Calculated properties

Q: What does r²SCAN+U give for Sr2VF7 (space group P21/c)?
A: The net magnetization is 0.20 μB per atom.

Task: estimate the DFT (r2SCAN) result for Ca2LaRuO6 (space group Pc).
Answer: net magnetization 0.00 μB per atom

Task: estimate the DFT (r2SCAN) result for FeAlGe (space group P4/nmm).
Answer: net magnetization 0.00 μB per atom

Task: estimate the DFT (r2SCAN) result for Ta6WFe5 (space group Cmmm).
Answer: net magnetization 0.37 μB per atom

Q: What does DFT (r2SCAN) give for Cu3Al2(SeO3)6 (space group P21/c)?
A: The net magnetization is 0.00 μB per atom.

Task: estimate the DFT (r2SCAN) result for Li2CdUSe4 (space group P2/m).
Answer: net magnetization 0.25 μB per atom

Q: What does DFT (r2SCAN) give for Y5Sc (space group Cm)?
A: The net magnetization is 0.69 μB per atom.

Task: estimate the r²SCAN+U result for NiTa2O6 (space group Pbcn).
Answer: net magnetization 0.22 μB per atom

Task: estimate the DFT (r2SCAN) result for CaLa2Ni3Pt6 (space group R-3m).
Answer: net magnetization 0.13 μB per atom

Q: What does DFT (r2SCAN) give for Ni7Ge (space group Fm-3m)?
A: The net magnetization is 0.47 μB per atom.

Task: estimate the DFT (r2SCAN) result for MnAu14Ge (space group Amm2).
Answer: net magnetization 0.00 μB per atom

Q: What does DFT (r2SCAN) give for EuGd(PO4)2 (space group I-4m2)?
A: The net magnetization is 1.08 μB per atom.

Task: estimate the r²SCAN+U result for K2InNpCl6 (space group C2/m).
Answer: net magnetization 0.40 μB per atom

Q: What does r²SCAN+U give for LiAg2MnCl6 (space group P1)?
A: The net magnetization is 0.40 μB per atom.

Task: estimate the DFT (r2SCAN) result for Cr3P2 (space group Pnma).
Answer: net magnetization 0.00 μB per atom

Q: What does DFT (r2SCAN) give for CsCuZnF6 (space group P312)?
A: The net magnetization is 0.00 μB per atom.

Q: What does DFT (r2SCAN) give for NaMn2Cr3S8 (space group R3m)?
A: The net magnetization is 0.50 μB per atom.

Q: What does DFT (r2SCAN) give for Cu4MnS5 (space group I-4)?
A: The net magnetization is 0.00 μB per atom.

Task: estimate the DFT (r2SCAN) result for La4Al3Si (space group Pmm2).
Answer: net magnetization 0.00 μB per atom

Q: What does DFT (r2SCAN) give for Y5RuIr4 (space group P4/mmm)?
A: The net magnetization is 0.00 μB per atom.

Task: estimate the DFT (r2SCAN) result for NiPt6Ag (space group P4/mmm).
Answer: net magnetization 0.00 μB per atom

Q: What does DFT (r2SCAN) give for V2RhPd3 (space group Pmm2)?
A: The net magnetization is 0.00 μB per atom.

Q: What does r²SCAN+U+rVV10 give for Cs2TlMoCl6 (space group Fm-3m)?
A: The net magnetization is 0.00 μB per atom.

Task: estimate the DFT (r2SCAN) result for V2Ir3Al (space group P4/mmm).
Answer: net magnetization 0.00 μB per atom